Calculated properties

With HSE06 (partly with r²SCAN force constants) + T-matrix and Boltzmann transport, we obtain for a Mn atom occupying a C lattice site in β-CSi (charge +1, 2 unpaired electrons, Mn relaxed off the site, like an interstitial beside a vacancy, no free-carrier scattering) (remark: the same calculation in r2SCAN missed its lab check on dopants that give free carriers; the defect's scattering is probably a little low; leaves out scattering by the defect's spin or reorientation; may not be converged in the phonon mesh; from a small supercell, whose images affect the defect strongly) a lattice thermal conductivity at room temperature for a defect concentration of 1 × 10¹⁷ cm⁻³ of 537 W m-1 K-1, a kL (300 K, defect conc. 1e18 cm⁻³) of 506 W m-1 K-1, a κL at room temperature with 1 × 10¹⁹ defects/cm³ of 374 W m-1 K-1 and a lattice contribution to the thermal conductivity at room temperature with 1 × 10²⁰ defects per cm³ of 190 W m-1 K-1.